MnAuAg (space group I4mm), (110) facet, 9.4 Å film
functional: DFT (r2SCAN)
mean NN distance: 2.763 Å
extent of the slab's atomic coordinates along the surface normal: 7.179 Å
minimum interatomic distance: 2.742 Å

CaLaPt4In2 (space group P-6m2), Pd substituting for Pt (next to 3 Ca, 3 In, 1 La and 4 Pt), 1 in 16
functional: DFT (PBEsol)
N(E) within ~0.4 eV of E_F: 0.436 states/eV per atom

Sr2Bi2O5 (space group Pnma), Sb substituting for Bi (site 1 of 2), 1 in 8
functional: hybrid DFT (HSE06)
theoretical largest energy gap near the Fermi level: 3.075 eV
theoretical E_gap (HOMO-LUMO): 3.075 eV

TiV3 (space group P4/nmm), (100) facet, 7.5 Å film
functional: DFT (LDA)
work function Φ: 3.76 eV

MgB2S4 (space group I4/m), (100) facet, 13.5 Å film
functional: hybrid DFT (HSE06)
ionization potential: 6.78 eV

Nb2Pt3S8Se2 (space group P-3m1), Bi substituting for Se, 1 in 6
functional: r2SCAN+D3(BJ)
length of lattice vector a: 3.503 Å
c: 28.13 Å
average bond length at the dopant site (3 nearest neighbors): 2.736 Å
per-atom volume change ΔV/V_0: 0.640 %

sodium tantalate (NaTaO3) (space group Cmcm), neutral Ta-on-Na antisite (4-fold site), 40-atom cell
functional: WC
remark: doubtful: the moment doesn't fit the electron count, so bands are partly filled on this k-mesh
net spin magnetic moment per cell: 1.71 Bohr magnetons
largest single-site spin moment (m_max): 1.253 Bohr magnetons

Mo3VSe4Te4 (space group P3m1), neutral Te vacancy defect (site 3 of 4), 36-atom cell
functional: r2SCAN+rVV10
net spin magnetic moment per cell: 3.001 Bohr magnetons
largest single-site spin moment (m_max): 1.118 Bohr magnetons

TiNbGa6 (space group P4/mmm), Pb substituting for Ga (next to 8 Ga and 4 Nb), 1 in 24
functional: r2SCAN+SOC
remark: doubtful: it includes the strain energy of another functional's geometry
ΔE_sub: 2.35 eV

Mg2RhIn3 (space group Pmma), neutral Mg-on-Rh antisite, 24-atom cell
functional: TM
N(E) within ~0.4 eV of E_F: 0.316 states/eV per atom

Ca3Pd2Sn3 (space group C2/m)
functional: DFT (r2SCAN)
heat of formation: -0.75 eV/atom

ordered HfAs0.5P0.5 (space group R3m), (11-20) facet, 7.3 Å film
functional: mBEEF
N(E) within ~0.2 eV of E_F: 0.424 states/eV per atom

Rh5PtAl6 (space group Cmmm), neutral Rh vacancy defect (site 3 of 3), 36-atom cell, from the pure elements
functional: DFT (r2SCAN)
E_f: 1.98 eV

SrCo3Ge2 (space group P6/mmm), As substituting for Ge, 1 in 12
functional: DFT (r2SCAN)
ΔE_sub: -0.55 eV

Hf4TiC5 (space group I4/m), (100) surface, 7.2 Å film
functional: rev-vdW-DF2
work function Φ: 3.89 eV

PbCd3SSe3 (space group Pmm2), neutral Se vacancy defect (next to 3 Cd and 1 Pb), 32-atom cell, from the pure elements
functional: DFT (r2SCAN)
E_f: 2.41 eV